Computed values

With r²SCAN, we obtain for the neutral V_Se defect in triclinic ordered Na₁.₅Li₀.₅Mo₃Se₄ (P1) a change of the net moment by a vacancy of 0.00 μB.